Computed values

wurtzite AlN in P63mc, Cr on Al's site, charge -1, spin 2, about C3v symmetry, nucleus: Al with 4 N at 1.86 to 1.91 Å, 3.08 Å from the atom with the most spin, mean of 3 alike by PBEsol on HSE06 geometries → aluminum-27 nuclear quadrupole coupling eQV_zz/h -3.59 MHz, atomic spin population (Voronoi partitioning) 0.015 electrons